amorphous InGaZnO_x (In/Ga/Zn molar ratio 1/1/4), Zn atom (bonded to 4 O; to 5 O without the defect; 3.47 Å from the defect) at an O vacancy (charge 0; the missing O was bonded to 4 Zn; nearest metals Zn at 1.5 Å, Zn at 1.8 Å, Zn at 1.9 Å, Zn at 2.8 Å and Zn at 3.3 Å)
functional: LAK on r2SCAN geometries
remark: such values missed their lab check; a learned potential made the glass
zinc-67 quadrupolar coupling C_Q: 41.1 MHz

a-InGaZnO4 obtained at a quenching rate of 270 K ps⁻¹, Zn atom (bonded to 4 O at 1.87 to 2.12 Å), undefected host, quenched structure no. 5
functional: r2SCAN with semicore states
remark: such values missed their lab check; a learned potential made the glass
zinc-67 quadrupolar coupling C_Q: 31.4 MHz

amorphous InGaZnO_x (In/Ga/Zn molar ratio 2/1/1), Zn atom (bonded to 4 O at 1.97 to 2.11 Å), undefected host, quenched structure no. 3
functional: r2SCAN with semicore states
remark: such values missed their lab check; a learned potential made the glass
zinc-67 quadrupolar coupling C_Q: 13.7 MHz

amorphous gallium zinc oxide with an atomic Ga:Zn ratio of 2:1, Zn atom (bonded to 4 O at 1.89 to 1.99 Å), undefected host, quenched structure no. 1
functional: r2SCAN with semicore states
remark: such values missed their lab check; a learned potential made the glass
zinc-67 quadrupolar coupling C_Q: 26.5 MHz

amorphous In-Zn oxide (In:Zn = 1:5), Zn atom (bonded to 4 O; 2.34 Å from the defect) at interstitial H (charge +1; as a hydroxyl; nearest metals Zn at 2.3 Å, Zn at 2.4 Å, Zn at 2.4 Å, Zn at 2.5 Å and Zn at 2.9 Å)
functional: LAK on r2SCAN geometries
remark: such values missed their lab check; a learned potential made the glass; includes a lasting rearrangement of the glass
zinc-67 quadrupolar coupling C_Q: 21.6 MHz

amorphous InGaZnO_x (In/Ga/Zn molar ratio 1/2/1), Zn atom (bonded to 4 O; 3.94 Å from the defect) at an O vacancy holding one H (charge -1; as H on metal; the missing O was bonded to 3 Ga; nearest metals In at 1.6 Å, Zn at 1.7 Å, In at 2.6 Å, Ga at 2.7 Å and Zn at 3.9 Å)
functional: r²SCAN
remark: such values missed their lab check; a learned potential made the glass; metals trap two of the electrons, and in HSE06 such forms are almost never as stable as charge +1; the sign means little, as η is near 1
zinc-67 quadrupolar coupling C_Q: -23.5 MHz
EFG asymmetry parameter η: 0.90

amorphous indium zinc oxide with an atomic In:Zn ratio of 1:2, Zn atom (bonded to 4 O at 1.93 to 2.10 Å), undefected host, quenched structure no. 2
functional: r2SCAN with semicore states
remark: such values missed their lab check; a learned potential made the glass; the sign means little, as η is near 1
zinc-67 quadrupolar coupling C_Q: -18.4 MHz

amorphous InGaZnO_x (In/Ga/Zn molar ratio 5/1/6), Zn atom (bonded to 4 O at 1.90 to 2.04 Å) (the lower in coupling of 2 such), undefected host, quenched structure no. 4
functional: r2SCAN with semicore states
remark: such values missed their lab check; a learned potential made the glass
zinc-67 quadrupolar coupling C_Q: -21.4 MHz

amorphous InGaZnO_x (In/Ga/Zn molar ratio 1/3/6), Zn atom (bonded to 4 O; 3.31 Å from the defect) at interstitial H (charge -1; as a hydroxyl; nearest metals Zn at 2.5 Å, Ga at 2.5 Å, In at 2.6 Å, Zn at 2.6 Å and Zn at 2.9 Å)
functional: LAK on r2SCAN geometries
remark: such values missed their lab check; a learned potential made the glass; metals trap two of the electrons, and in HSE06 such forms are almost never as stable as charge +1; includes a lasting rearrangement of the glass
zinc-67 quadrupolar coupling C_Q: 32.8 MHz

amorphous InGaZnO_x (In/Ga/Zn molar ratio 5/1/3), Zn atom (bonded to 5 O; to 4 O without the defect; 3.24 Å from the defect) at an O vacancy (charge 0; the missing O was bonded to 4 In; nearest metals In at 1.7 Å, In at 1.9 Å, In at 2.1 Å, In at 2.6 Å and Zn at 3.2 Å)
functional: r²SCAN
remark: such values missed their lab check; a learned potential made the glass; it may ionize in a larger cell
zinc-67 quadrupolar coupling C_Q: 8.8 MHz
EFG asymmetry parameter η: 0.87

amorphous InGaZnO_x (In/Ga/Zn molar ratio 1/3/2), Zn atom (bonded to 5 O at 1.88 to 2.29 Å), undefected host, quenched structure no. 2
functional: LAK on r2SCAN geometries
remark: such values missed their lab check; a learned potential made the glass
zinc-67 quadrupolar coupling C_Q: -26.6 MHz

amorphous In-Zn oxide (In:Zn = 2:1), Zn atom (bonded to 4 O; 2.32 Å from the defect) at interstitial H (charge +1; as a hydroxyl; nearest metals Zn at 2.3 Å, In at 2.6 Å, In at 2.6 Å, Zn at 2.6 Å and In at 2.9 Å)
functional: HSE06 on r2SCAN geometries
remark: such values missed their lab check; a learned potential made the glass
zinc-67 quadrupolar coupling C_Q: -12.0 MHz

amorphous InGaZnO_x (In/Ga/Zn molar ratio 2/1/2), Zn atom (bonded to 4 O at 1.97 to 2.03 Å), undefected host, quenched structure no. 2
functional: r²SCAN
remark: such values missed their lab check; a learned potential made the glass
zinc-67 quadrupolar coupling C_Q: 12.8 MHz
EFG asymmetry parameter η: 0.49

amorphous InGaZnO_x (In/Ga/Zn molar ratio 3/1/2), Zn atom (bonded to 4 O at 1.94 to 2.06 Å), undefected host, quenched structure no. 7
functional: r2SCAN with semicore states
remark: such values missed their lab check; a learned potential made the glass
zinc-67 quadrupolar coupling C_Q: 14.8 MHz

amorphous In-Ga-Zn oxide (In:Ga:Zn = 1:1:2), Zn atom (bonded to 4 O; 3.29 Å from the defect) at interstitial H (charge +1; as a hydroxyl; nearest metals Ga at 2.4 Å, Zn at 2.6 Å, Zn at 2.8 Å, Ga at 2.8 Å and In at 3.0 Å)
functional: HSE06 on r2SCAN geometries
remark: such values missed their lab check; a learned potential made the glass
zinc-67 quadrupolar coupling C_Q: 26.4 MHz

amorphous indium zinc oxide with an atomic In:Zn ratio of 1:1, Zn atom (bonded to 4 O; 3.80 Å from the defect) at interstitial H (charge -1; as H on metal; nearest metals In at 1.7 Å, In at 1.9 Å, In at 2.7 Å, In at 2.8 Å and In at 3.4 Å)
functional: HSE06 on r2SCAN geometries
remark: such values missed their lab check; a learned potential made the glass; usually not the lowest form at this charge; the sign means little, as η is near 1
zinc-67 quadrupolar coupling C_Q: -27.8 MHz